## BaNi2Sb2 (space group C2/m)
r²SCAN+rVV10 results
shear modulus G: 29 GPa
elastic modulus: 74 GPa

## Mn$_{2}$FeWO$_{6}$ (space group No. 1)
r²SCAN+U results
shear modulus G: 53 GPa
elastic modulus: 142 GPa

## Ni$_{2}$ZrGe (space group No. 194)
r2SCAN meta-GGA results
shear modulus G: 85 GPa
elastic modulus: 221 GPa

## strontium monoxide (space group No. 221)
r2SCAN meta-GGA results
shear modulus G: 34 GPa
elastic modulus: 92 GPa
lab value: SrO (Fm-3m): shear modulus = 58.7 GPa; SrO (cubic, Fm-3m): Young's modulus = 143 GPa (293 K, polycrystal average from single-crystal data)